First-principles data

At the HISS level, a Si vacancy with added H near the interface of SiO2 on Si(001) (model 2) (2.7 Å into the Si from interface 1) (remark: one site in one model; shallow levels aren't counted) shows a stable charge with the Fermi level at the VBM of Si of 1 e and a stable charge with the Fermi level at the CBM of Si of -1 e.

At the HISS level, an O vacancy near the interface of HfSiO4 on Si(001) (0.4 Å into the amorphous HfSiO4 from interface 1, the upper (001) face of Si against HfSiO4) (remark: one site in one model; shallow levels aren't counted; a lower structure may be missing) shows a stable charge with the Fermi level at the VBM of Si of 2 e and a stable charge with the Fermi level at the CBM of Si of 0.00 e.